At the r²SCAN+SOC level, a Si-on-vanadium substitution in D022 Al3V (1 in 9) shows a D(E) averaged from about 0.4 eV below to about 0.4 eV above E_F of 0.396 states/eV per atom.

According to DFT-PBEsol, S substituting for Sb in BaZn2Sb2 (I4/mmm) (1 in 10) has a D(E) averaged from about 0.4 eV below to about 0.4 eV above E_F of 0.172 states/eV per atom.